one molecule of NH3 on freestanding holey graphene with one carbon hexagon removed and the 6 C atoms bordering the hole exchanged for N
functional: transition-state theory on HSE06-D3(BJ) on r²SCAN+rVV10 geometries
remark: not checked against measurements; rough, by a factor of ten or more; no tunnelling
per-pore rate of crossing the membrane barrier as log₁₀(r/s⁻¹), from the free gas at 25 °C and 1 bar: 0.2
per-pore rate of crossing the membrane barrier as log₁₀(r/s⁻¹), from the free gas at 400 °C and 1 bar: 2.8